First-principles data

Formula & Symmetry & System & Functional & Result \\
\hline
AlB2-type B2W & P6/mmm & - & MACE-MPA-0 (machine-learned potential) & modulus of rigidity (Hill average) 140.0 GPa; Young's modulus (Voigt–Reuss–Hill average) 356.0 GPa; elastic tensor component C11 544.2 GPa; elastic tensor component C12 133.9 GPa; elastic tensor component C13 143.1 GPa; elastic tensor component C33 419.3 GPa \\
LuMg3N3O3Ti2 & C2/m & - & SevenNet-0 (machine-learned potential) & modulus of rigidity (Hill average) 96.32 GPa; Young's modulus (Voigt–Reuss–Hill average) 249.0 GPa; Poisson's ratio ν_H in the Hill approximation 0.292; polycrystalline longitudinal sound velocity 7.576 km s⁻¹; v_t (polycrystal) 4.103 km s⁻¹; Debye temperature (elastic) 622.8 K \\
AlLa4NO8Si & P2_1/c & - & r2SCAN & modulus of rigidity (Hill average) 55.17 GPa; Young's modulus (Voigt–Reuss–Hill average) 143.6 GPa; Poisson's ratio ν_H in the Hill approximation 0.301; polycrystalline longitudinal sound velocity 6.036 km s⁻¹; v_t (polycrystal) 3.220 km s⁻¹ \\
PtSSe3Zr & Pm & - & BEEF-vdW & modulus of rigidity (Hill average) 12.38 GPa; Young's modulus (Voigt–Reuss–Hill average) 30.83 GPa; Poisson's ratio ν_H in the Hill approximation 0.245 \\
Fe5Mn & Amm2 & - & PET-OMat-S (machine-learned potential) & modulus of rigidity (Hill average) 134.8 GPa; Young's modulus (Voigt–Reuss–Hill average) 334.0 GPa; Poisson's ratio ν_H in the Hill approximation 0.239; polycrystalline longitudinal sound velocity 6.579 km s⁻¹; v_t (polycrystal) 3.854 km s⁻¹; Debye temperature (elastic) 586.8 K \\
Ag5AlZn4 & P4/mmm & - & PET-OMAD-S (machine-learned potential) & modulus of rigidity (Hill average) 20.05 GPa; Young's modulus (Voigt–Reuss–Hill average) 56.53 GPa; elastic tensor component C11 106.7 GPa; elastic tensor component C12 104.8 GPa; elastic tensor component C13 102.3 GPa; elastic tensor component C33 111.9 GPa \\
Fe6NiPt5 & Immm & - & SevenNet-0 (machine-learned potential) & modulus of rigidity (Hill average) 41.73 GPa; Young's modulus (Voigt–Reuss–Hill average) 113.2 GPa; Poisson's ratio ν_H in the Hill approximation 0.356; polycrystalline longitudinal sound velocity 3.648 km s⁻¹; v_t (polycrystal) 1.723 km s⁻¹; Debye temperature (elastic) 242.6 K \\
SrLiSeF & P4/nmm & - & PET-MAD-S 1.6 (machine-learned potential) & modulus of rigidity (Hill average) 26.22 GPa; Young's modulus (Voigt–Reuss–Hill average) 65.95 GPa; elastic tensor component C11 101.3 GPa; elastic tensor component C12 16.79 GPa; elastic tensor component C13 33.57 GPa; elastic tensor component C33 50.80 GPa \\
Ga2Al3As5 & Cm & - & GFN1-xTB (tight binding) & modulus of rigidity (Hill average) 28.89 GPa; Young's modulus (Voigt–Reuss–Hill average) 75.07 GPa; Poisson's ratio ν_H in the Hill approximation 0.299; H_V (empirical estimate) 4.362 GPa; polycrystalline longitudinal sound velocity 4.802 km s⁻¹; v_t (polycrystal) 2.570 km s⁻¹ \\
BaI6SrTl2 & R3 & - & PET-MAD-S 1.6+D3(BJ) (machine-learned potential) & modulus of rigidity (Hill average) 2.65 GPa; Young's modulus (Voigt–Reuss–Hill average) 7.51 GPa; elastic tensor component C11 19.11 GPa; elastic tensor component C12 15.08 GPa; elastic tensor component C13 13.21 GPa; elastic tensor component C33 15.70 GPa \\
AsBi & C2/m & - & PBEsol & modulus of rigidity (Hill average) 23.02 GPa; Young's modulus (Voigt–Reuss–Hill average) 58.48 GPa; Poisson's ratio ν_H in the Hill approximation 0.270; polycrystalline longitudinal sound velocity 2.928 km s⁻¹; v_t (polycrystal) 1.643 km s⁻¹; Debye temperature (elastic) 180.0 K \\
La4AgAuSn4 & Cm & - & PET-OMAD-S (machine-learned potential) & modulus of rigidity (Hill average) 21.61 GPa; Young's modulus (Voigt–Reuss–Hill average) 58.23 GPa; Poisson's ratio ν_H in the Hill approximation 0.347; polycrystalline longitudinal sound velocity 3.368 km s⁻¹; v_t (polycrystal) 1.630 km s⁻¹; Debye temperature (elastic) 181.2 K \\
Pb2MgSn2Se5 & R-3m & - & PET-OMat-S (machine-learned potential) & modulus of rigidity (Hill average) 22.63 GPa; Young's modulus (Voigt–Reuss–Hill average) 58.56 GPa; elastic tensor component C11 70.49 GPa; elastic tensor component C12 29.46 GPa; elastic tensor component C13 38.34 GPa; elastic tensor component C33 74.30 GPa \\
C6H8In2O4 & P-1 & - & rVV10 & modulus of rigidity (Hill average) 8.16 GPa; Young's modulus (Voigt–Reuss–Hill average) 22.19 GPa; Poisson's ratio ν_H in the Hill approximation 0.360 \\
CIn2Zr2 & R-3m & - & PET-OMAD-S (machine-learned potential) & modulus of rigidity (Hill average) 29.30 GPa; Young's modulus (Voigt–Reuss–Hill average) 79.60 GPa; elastic tensor component C11 176.2 GPa; elastic tensor component C12 49.45 GPa; elastic tensor component C13 44.04 GPa; elastic tensor component C33 217.3 GPa \\
As4Ga7Sb3 & R3 & constrained to the In7As4Sb3 lattice & PBEsol & modulus of rigidity (Hill average) 25.40 GPa; Young's modulus (Voigt–Reuss–Hill average) 52.18 GPa; elastic tensor component C11 53.71 GPa; elastic tensor component C12 1.88 GPa; elastic tensor component C13 -0.60 GPa; elastic tensor component C33 56.88 GPa \\
CoRuSi4 & R-3m & - & PET-OMat-S (machine-learned potential) & modulus of rigidity (Hill average) 47.14 GPa; Young's modulus (Voigt–Reuss–Hill average) 128.2 GPa; elastic tensor component C11 198.8 GPa; elastic tensor component C12 111.8 GPa; elastic tensor component C13 130.4 GPa; elastic tensor component C33 244.3 GPa \\
MoCo2Al & Fm-3m & - & EAM (force field) & modulus of rigidity (Hill average) 34.35 GPa; Young's modulus (Voigt–Reuss–Hill average) 95.12 GPa; elastic tensor component C11 153.3 GPa; elastic tensor component C12 129.4 GPa; elastic tensor component C44 67.25 GPa; Poisson's ratio ν_H in the Hill approximation 0.385 \\
RbCaLuF6 & P-6 & - & r2SCAN & modulus of rigidity (Hill average) 37.34 GPa; Young's modulus (Voigt–Reuss–Hill average) 97.06 GPa; Poisson's ratio ν_H in the Hill approximation 0.300; polycrystalline longitudinal sound velocity 4.811 km s⁻¹; v_t (polycrystal) 2.573 km s⁻¹ \\
CCl2Lu2 & P-3m1 & constrained to the Sc2CCl2 lattice & MACE-MPA-0+D3(BJ) (machine-learned potential) & modulus of rigidity (Hill average) 34.39 GPa; Young's modulus (Voigt–Reuss–Hill average) 89.32 GPa; elastic tensor component C11 153.3 GPa; elastic tensor component C12 62.48 GPa; elastic tensor component C13 36.43 GPa; elastic tensor component C33 106.3 GPa \\
SV2Zr & Cmcm & - & PET-OMat-S (machine-learned potential) & modulus of rigidity (Hill average) 82.98 GPa; Young's modulus (Voigt–Reuss–Hill average) 210.9 GPa; Poisson's ratio ν_H in the Hill approximation 0.271; polycrystalline longitudinal sound velocity 6.459 km s⁻¹; v_t (polycrystal) 3.622 km s⁻¹; Debye temperature (elastic) 489.1 K \\
Br8Sn3 & P2_1/c & - & rVV10 & modulus of rigidity (Hill average) 7.97 GPa; Young's modulus (Voigt–Reuss–Hill average) 21.09 GPa; Poisson's ratio ν_H in the Hill approximation 0.324 \\
Cs2Zn2SbP & P-6m2 & - & PBEsol & modulus of rigidity (Hill average) 18.94 GPa; Young's modulus (Voigt–Reuss–Hill average) 47.11 GPa; elastic tensor component C11 73.58 GPa; elastic tensor component C12 29.06 GPa; elastic tensor component C13 8.94 GPa; elastic tensor component C33 47.80 GPa \\
AuBiCd2Sn & P3m1 & - & MACE-MPA-0 (machine-learned potential) & modulus of rigidity (Hill average) 6.85 GPa; Young's modulus (Voigt–Reuss–Hill average) 19.52 GPa; elastic tensor component C11 48.04 GPa; elastic tensor component C12 39.65 GPa; elastic tensor component C13 39.51 GPa; elastic tensor component C33 53.92 GPa \\